Calculated properties

Calculations on interstitial O near the interface of SiO2 on the polar faces of Al0.25Ga0.75N (5.1 Å into the Al0.25Ga0.75N from interface 2, the N face, (000-1), of Al0.25Ga0.75N against SiO2, bonded to 2 Al + 2 Ga at charge +2, bonded to 3 Al at charge -2) with TASK (remark: one site in one model; a metastable level in HSE06; not converged with the cell's size; the same calculation in HSE06 missed its lab check) yield an ε(-1/-2) − E_VBM, Al0.25Ga0.75N of 1.62 eV.
With r2SCAN, we obtain for an N vacancy with added H near the interface of Si3N4 on the polar faces of Al0.25Ga0.75N (1.2 Å into the amorphous Si3N4 from interface 1, the metal face, (0001), of Al0.25Ga0.75N against Si3N4) (remark: one site in one model; a metastable level in HSE06; the passivant doesn't stay bonded at the defect; its depth differs with its charge; the same calculation in HSE06 missed its lab check) an ε(+2/+1) − E_VBM, Al0.25Ga0.75N of 1.83 eV.